crystal & space group & case & functional & remark & result \\
\hline
a-InGaZnO (In:Ga:Zn = 4:2:3) & - & O atom (bonded to 3 In and 1 Zn; 2.89 Å from the defect) at an O vacancy holding one H (charge +1; as H on metal; the missing O was bonded to 1 In, 1 Ga and 1 Zn; nearest metals Ga at 1.8 Å, In at 2.1 Å, Zn at 2.4 Å, In at 3.2 Å and Zn at 3.3 Å) & LAK on r²SCAN geometries & such values missed their lab check; a learned potential made the glass & ¹⁷O QCC (C_Q) -1.18 MHz \\
FSG (SiOF) with 7 at.% F (modeled as Si36F8O68) & - & one Cl2 molecule, at one cell's bottleneck, in a ring of 11 Si and 11 O atoms, centred 1.98 Å from the nearest atom of the undisturbed glass, closest contact Cl to F 2.76 Å & transition-state theory on r²SCAN+rVV10 & not checked against measurements; the glass is a bond-switching model; may hold only below about 10^4 Pa; uncertain by an order of magnitude or more; a real film may be far more permeable & decimal logarithm of the permeability P (mol m⁻¹ s⁻¹ Pa⁻¹) of that simulation cell in the dilute-gas limit at 25 °C -34.8 \\
superlattice of alternating (100) layers of anatase TiO2 and GeO2 & - & 1 and 1 cation planes in turn, stress-free, space group P21/m, the ideal anatase cell's axes & LDA & the same calculation in PBEsol on the r2SCAN+rVV10 structure missed its lab check & optical dielectric constant along the a axis 5.32; ε^∞_bb 5.31; high-frequency dielectric constant along c 5.10 \\
gas-phase reaction SiCl3(CH2CH2CH3) + Si(OH)(NH2)3 → Si(NH2)3(OSiCl2(CH2CH2CH3)) + HCl & - & second reactant: a molecular model of a silanol on nitride; surface modeled: silicon nitride & PBE0-D3(BJ)//ωB97X-D3(BJ) & not checked against measurements & 298 K reaction enthalpy -37.8 kJ mol⁻¹ \\
first transition state in the aqueous cleavage of the Si-N bond of Si(NH2)2F-NH2 (a cluster model of silicon nitride) by F⁻ & - & 3 further explicit waters, etchant at 1 mol/L, associative path; at this point: Si-O forms & B3LYP-D4/C-PCM & - & Si–N distance to the leaving group 1.709 Å; magnitude of the imaginary vibrational frequency 74 1/cm; Si···O distance for the bond being formed 2.680 Å; forming bond–leaving group bond angle 77 deg \\
amorphous HfO2 with 6.7 OH per nm² & - & tricarbonyl(trimethylenemethane)ruthenium adsorbed on a full inhibitor layer of bis(dimethylamino)dimethylsilane (bound by SiMe2(NMe2)2 + H* → SiC4H12N* + C2H7N; 1.7 per nm²), less one molecule per cell,, 1.19 nm² cell & ωB97M-V//r²SCAN+rVV10 & not checked against measurements; one patch of a glass that a learned potential made & adsorption energy of the intact molecule, negative when bound -0.97 eV \\
rhombohedral aluminum oxide (Al2O3) & No. 167 & corundum-type structure, in shear on (01-12) along [0-111], other stresses relaxed & r²SCAN & - & minimum Al–O distance at maximum stress among atoms that are neighbors in the unstrained crystal 1.78 Å; longest Al-O distance at maximum stress among pairs that are neighbours in the undeformed lattice 2.19 Å \\
OH-covered Cu2O(100) (5.6 bridging OH per nm²), a model for native Cu oxide & - & reaction [C6H6N]* + Ru(EtCp)2 → EtCp* + [C6H6N]Ru(EtCp) (Ru(EtCp)2 = bis(ethylcyclopentadienyl)ruthenium) at a full inhibitor layer of aniline (bound by aniline + OH* → C6H6N* + H2O; 4.2 per nm²), less one molecule per cell,, 1.43 nm² cell, gas at 10 Pa & transition-state theory on rev-vdW-DF2//r²SCAN+rVV10 & not checked against measurements; a surface atom is drawn up, over an unknown barrier; from a constrained structure, not a true saddle; the final products' energy is unknown; with estimated vibrations & log10 of the site-normalized net reaction rate in s⁻¹ at 150 °C, with competing channels neglected -52.2; log10 of the site-normalized net reaction rate in s⁻¹ at 250 °C, with competing channels neglected -42.6; log10 of the site-normalized net reaction rate in s⁻¹ at 350 °C, with competing channels neglected -36.0 \\
O vacancy near the o-Hf0.5Zr0.5O2(100)/a-SiO2 interface & - & 5.7 Å into the amorphous SiO2 from interface 1, at a site bonded to 2 Si, Fermi level at the VBM of orthorhombic Hf0.5Zr0.5O2, against O2 molecules & r²SCAN & one site in one model; not checked against measurements & formation energy (q = 0) 5.62 eV \\
gas-phase dissociative ionization e⁻ + Si(NMe2) → Si⁺ + NMe2 + 2 e⁻ & - & - & B2GP-PLYP-D3(BJ)//ωB97X-D3(BJ) & not checked against measurements & thermochemical onset at 0 K 11.94 eV \\
bare Cu(111) versus hydroxylated monoclinic ZrO2(-111), with 4.5 bridging OH per nm² & - & initial uptake of HfCl4 with no inhibitor, precursor at 10 Pa & transition-state theory on optB88-vdW//r²SCAN+rVV10 (no better than guessing on published processes) & r2SCAN+rVV10 missed its lab check on sticking probabilities; first steps on ideal surfaces, not a film's selectivity; the limits are for a further step that takes 1 s or no time; this approach missed its lab check on selectivity; uptake on ZrO2 may be too high & lower bound on log10(r_uptake on Cu(111) / r_uptake on ZrO2) at 150 °C -8.1; lower bound on log10(r_uptake on Cu(111) / r_uptake on ZrO2) at 250 °C -9.6; lower bound on log10(r_uptake on Cu(111) / r_uptake on ZrO2) at 350 °C -10.6; upper bound on log10 of the uptake-rate ratio, Cu(111) to ZrO2, at 150 °C 0.0; upper bound on log10 of the uptake-rate ratio, Cu(111) to ZrO2, at 250 °C 0.0; upper bound on log10 of the uptake-rate ratio, Cu(111) to ZrO2, at 350 °C 0.0 \\
*CH3CCHC(CH3)O → *CH3CCHCCH3 + *O on RuAl(100) (Al-terminated) & - & - & optB88-vdW//rev-vdW-DF2 & not checked against measurements & reaction energy with each species adsorbed separately -0.52 eV \\